Simulation summary

Hf3NbO8 (No. 123) by MACE-MPA-0 (machine-learned potential) => volume per atom 11 Å3/atom
SnSi3 (No. 115), +3% biaxial strain parallel to (001), zero out-of-plane strain by PBE0 => calculated band gap Eg 1.7 eV
Sn5SSe9 (No. 156) by PBE+D3(BJ) => electron effective mass m* 0.27 mₑ
GeSb2SeTe3, sheet, biaxially strained in plane by +1% by optB88-vdW (remark: doubtful) => EA 4.4 eV